Computed values

Experimentally, InAgSe2 (I-42d) has a formation enthalpy of -241.8 kJ/mol. With PET-OMat-S (machine-learned potential), we obtain for InAgSe<sub>2</sub> [Amm2] a formation energy of -0.4 eV/atom.

With r2SCAN+D3(BJ), we obtain for VSn<sub>3</sub>S<sub>3</sub>Se<sub>5</sub> [P3m1] (remark: doubtful: it includes the strain energy of another functional's geometry) a formation energy of -0.3 eV/atom.

Calculations on Ni<sub>2</sub>TaIn [P4/mmm] with r2SCAN+rVV10 yield a volume of 15 Å³/atom.

With HSE06, we obtain for BaMgAg2Nb2O8 [P-3] a calculated smallest direct gap of 4.405 eV.

In the lab, TiO (phase not stated) shows a formation enthalpy of -124.15 kcal/mol (298 K). Calculations on epsilon-TiO with HSE06 (remark: doubtful: it includes the strain energy of another functional's geometry) yield a formation energy of -2.7 eV/atom.

With r²SCAN, we obtain for WHfO<sub>5</sub> [Pm] ((001) plane strained biaxially by +2%, remaining dimensions unchanged) a hole mass (harmonic mean over directions) of 2.506 m_e, an energy relative to the unstrained cell of 13.32 meV/atom and a mean in-plane stress, positive in tension of 8.364 GPa.

With GGA-PBEsol, we obtain for Sn<sub>2</sub>BaTe<sub>3</sub> [P-3m1] a calculated smallest direct gap of 0.549 eV.

With PET-OMat-S (machine-learned potential), we obtain for Ga<sub>2</sub>La [P6/mmm] (ε_[1-100] = +1%, uniaxial) an energy relative to the unstrained cell of 0.868 meV/atom and a uniaxial stress, positive in tension of 1.159 GPa.